First-principles data

DD-PBE0 on HSE06 geometries run on wurtzite GaN (P63mc), Os on Ga's site, charge +3, spin 1, about C3v symmetry, nucleus: Ga with 4 N at 1.93 to 2.00 Å, 5.18 Å from the atom with the most spin (remark: the isotropic part lacks core polarization) finished: isotropic ⁶⁹Ga hyperfine coupling a = -1.64 MHz, axial ⁶⁹Ga hyperfine coupling b (A∥ = a + 2b) = -0.02 MHz